## corundum (aluminum(III) oxide), pair made of a carbon-for-oxygen substitution and a nitrogen-for-oxygen substitution, charge 0, spin 1/2, about C1 symmetry, nucleus: Al with 5 O at 1.86 to 2.02 Å and 1 C at 1.94 Å, 1.94 Å from the atom with the most spin
r²SCAN on HSE06 geometries results
remark: the isotropic part lacks core polarization
isotropic component of the aluminum-27 hyperfine interaction: -32.5 MHz
axial hyperfine coupling constant b of ²⁷Al with A∥ = a + 2b: 1.44 MHz

## AlN (aluminium nitride), pair made of a missing aluminum atom and interstitial hydrogen, charge +1, spin 3/2, about Cs symmetry, nucleus: Al with 4 N at 1.87 to 1.90 Å, 1.9 Å from the atom with the most spin, mean of 2 alike
DD-PBE0 on HSE06 geometries results
remark: a state with opposed spins is lower; the ground state is unsure; the isotropic part lacks core polarization
isotropic component of the aluminum-27 hyperfine interaction: -8.55 MHz
axial hyperfine coupling constant b of ²⁷Al with A∥ = a + 2b: 0.44 MHz